Formula & Space group & System & Functional & Remark & Result \\
\hline
SiC & F-43m, no. 216 & In_Si substitutional defect at a 90° Shockley partial with Si core, Burgers vector 1/6⟨112⟩, line along ⟨110⟩, glide plane (111), core structure: glide set, with the double-period reconstruction, one defect per 12.3 Å of line & r²SCAN & - & shortest interatomic distance to In at the core in charge state +1 2.09 angstrom; q_Löwdin(In) at the dislocation core, defect charge q = +1 0.69 e; separation between the most favourable binding site and the centre of the dislocation core in charge state +1 0.8 angstrom; percentage excess in Voronoi volume, in the pristine core, at its preferred site in charge state +1 11.7 % \\
amorphous In-Ga-Zn-O (In:Ga:Zn = 1:3:2) & - & Ga atom (bonded to 4 O; 3.44 Å from the defect) at an O vacancy (charge +2; the missing O was bonded to 2 Ga and 1 Zn; nearest metals Ga at 2.0 Å, Zn at 2.2 Å, Ga at 2.2 Å, Ga at 2.9 Å and Ga at 2.9 Å) & r²SCAN & not checked against measurements; a learned potential made the glass; without the cell's charged background, about 0.2 eV higher per unit of positive charge; with the core hole its sign may differ & initial-state ΔBE(Ga 1s) vs. the Ga mean in the defect-free film 0.17 eV; defect-induced initial-state shift in the Ga 1s binding energy of the same atom 0.26 eV \\
low-density non-crystalline InGaZnO$_{4}$ (mass density 4.75 g/cm³) & - & O atom (neighbours Ga at 1.89 Å (which has 4 O), Ga at 1.91 Å (4 O), Zn at 1.95 Å (4 O); 2.12 Å from the defect) at an O vacancy (charge +2; the missing O was bonded to 2 In and 1 Ga; nearest metals Ga at 2.0 Å, In at 2.4 Å, Zn at 2.8 Å, Ga at 2.8 Å and In at 2.8 Å), broadening of 1 eV, energy axis shifted so the ZnO peak matches experiment & r²SCAN with a full core hole & such values missed their lab check; a learned potential made the glass; includes a lasting rearrangement of the glass & E$_{onset}$ (O K-edge, σ = 0.25 Mb) 532.07 eV; O K-edge XAS centroid (528–548 eV) 538.45 eV; photon energy of the 1st of 3 absorption maxima at the oxygen K edge 533.6 eV; E$_{peak}$ (O K-edge XAS, 2nd of 3 peaks) 536.9 eV; O K-edge absorption peak energy (3rd of 3 peaks) 541.3 eV \\
near-interfacial Na_i defect in an a-Al$_{2}$O$_{3}$/a-InGaZn$_{4}$O$_{7}$ stack & - & 1.4 Å into the amorphous Al2O3 from interface 1, bonded to 6 O at charge +1 & HSE06 & one site in one model; shallow levels aren't counted & stable defect charge from VBM to CBM of amorphous InGaZn$_{4}$O$_{7}$ 1 e \\
Li on Nb's site in amorphous NbN & - & mean over sites & RPBE on r²SCAN geometries & not checked against measurements; a learned potential made the glass; only 2 sites gave a value; sites were chosen for an easy hop of the host's atom & attractive interaction energy with a neighbouring Nb vacancy (negative if repulsive) 0.02 eV \\
Hf(NMe2)4 adsorbed on AlN(10-10), with one OH on each top Al and one H on each top N & - & molecular adsorption, coverage 1.08 nm⁻² & ωB97M-V//r²SCAN+rVV10 & not checked against measurements; the surface is metastable, as it has a lower form; at best metastable, as a reacted form is lower in r2SCAN+rVV10 & adsorbate binding energy E$_{b}$ (more negative = stronger binding) -1.42 eV \\
homogeneous gas-phase protolytic reaction between WHCl$_{5}$ and H$_{2}$ producing WH$_{2}$Cl$_{4}$ and HCl & - & - & transition-state theory with Eckart tunneling on PW6B95-D3(BJ)//ωB97X-D3(BJ) & the same calculation in ωB97M-V missed its lab check on rates; a lower saddle may exist & log10 of the high-pressure-limit rate constant (cm³ molecule⁻¹ s⁻¹) at 100 °C -25.1; log10 of the high-pressure-limit rate constant (cm³ molecule⁻¹ s⁻¹) at 200 °C -22.4; log10 of the high-pressure-limit rate constant (cm³ molecule⁻¹ s⁻¹) at 300 °C -20.5; log10 of the high-pressure-limit rate constant (cm³ molecule⁻¹ s⁻¹) at 400 °C -19.3 \\
reaction iPr-amd* → CH3CH(CH3)NCCH3* + CH3CH(CH3)N* on Al/Cu-terminated θ-CuAl2(101) & - & iPr-amd: N,N'-diisopropylacetamidinate & harmonic transition-state theory on r²SCAN+rVV10//rev-vdW-DF2 & the same calculation in rev-vdW-DF2 missed its lab check on barriers & log10(k$_{f}$/s⁻¹) at 200 °C -2.0; log10(k$_{f}$/s⁻¹) at 300 °C 0.4; log10(k$_{f}$/s⁻¹) at 400 °C 2.1; log10 of the reverse rate constant in s⁻¹ at 300 °C, per site at unit coverages -4.2 \\
anatase TiO$_{2}$ & - & Fe on the Ti site, total magnetic moment 4 μB for q = +2 and 3 μB for q = +1 & HISS & the same atoms are lower as another defect; the spin is unsure; a lower electronic state was found; such values missed their lab check & emission bandwidth at 0 K for electron capture by a center of charge +2 0.60 eV \\
bare CoSi2(111), ending in a Si-Co-Si trilayer & - & C atom (in CH3; bonded to 3 H, and to Si and Co of the surface) of reacted InMe3 (split into CH3In (on Co and Si), CH3 (on Co and Si) and CH3 (on Si)), coverage 0.91 per nm² & PBEsol ΔSCF on r²SCAN+rVV10 geometries & its lab check passed, but had no case like this; other products may be lower & binding energy of the C 1s photoemission line (zero at the Fermi level, calibrated using one measured line) 283.98 eV \\
gas-phase dissociative ionization e⁻ + NbCl4(OtBu) → NbCl3(OtBu)⁺ + Cl + 2 e⁻ & - & - & PBE0-D3(BJ)//ωB97X-D3(BJ) & not checked against measurements & 0 K thermochemical limit for the reaction 9.93 eV \\
bare Au(111) & - & ordered monolayer of the phosphonic acid C2H7O3P (R-PO(OH)2 → RPO3H* + ½ H2, R = ethyl), 3.43 molecules per nm², 1 per cell & optB88-vdW on rev-vdW-DF2 geometries & not checked against measurements; noisy by about 0.05 eV; without the herringbone reconstruction & work function of the bare surface 5.47 eV \\